[r2SCAN+rVV10] ZnMgK2H2F4 (#139): energy of formation = -2.28 eV per atom
[r2SCAN+rVV10] Mg3GeSe4 (#129): energy of formation = -1.13 eV per atom
[r2SCAN+U] Cu2O3 (R-3c): energy of formation = -0.48 eV per atom
[HSE06] Al3InN4 (#186): energy of formation = -1.08 eV per atom
[r2SCAN+rVV10] Cd3Mg5Cu2I18 (#150): energy of formation = -0.90 eV per atom
[r2SCAN+rVV10] InMg2B2 (#166): energy of formation = -0.13 eV per atom
[r2SCAN+rVV10] Bi6SnPbLi2 (#160): energy of formation = -0.12 eV per atom
[HSE06] Mo2SrO4 (#2): energy of formation = -2.15 eV per atom
[r2SCAN+rVV10] GaSc (#221): energy of formation = -0.65 eV per atom
[r2SCAN] Zn6TlNaK2O8 (#4): energy of formation = -1.47 eV per atom
[r2SCAN] La6B6O18 (#6): energy of formation = -3.30 eV per atom
[r2SCAN] Ta3Sr2KO9 (#164): energy of formation = -3.11 eV per atom
[r2SCAN] Ta7Cu6LuO22 (#5): energy of formation = -2.46 eV per atom
[r2SCAN] Al3CoMn2 (#123): energy of formation = -0.38 eV per atom
[optB86b-vdW] orthorhombic germanium selenide: energy of formation = -0.24 eV per atom [expt.: formation enthalpy -50.3 kJ/mol (298.15 K)]
[r2SCAN+rVV10] WAl2SiON4 (#156): energy of formation = -1.56 eV per atom
[r2SCAN+U] Na2VO2F (C2/m): energy of formation = -2.54 eV per atom
[r2SCAN+rVV10] Al6LiSi (#166): energy of formation = 0.12 eV per atom
[r2SCAN] Hf3C2N (#71): energy of formation = -1.43 eV per atom
[r2SCAN+U] barium cuprate (#63): energy of formation = -1.90 eV per atom
[rev-vdW-DF2] CsBaLaTe7 (Cmcm): energy of formation = -0.93 eV per atom
[r2SCAN] Sb2O3F3 (#155): energy of formation = -1.78 eV per atom
[r2SCAN] In2Mg3B2 (#187): energy of formation = -0.11 eV per atom
[r2SCAN] Ti4ScN5 (#166): energy of formation = -1.99 eV per atom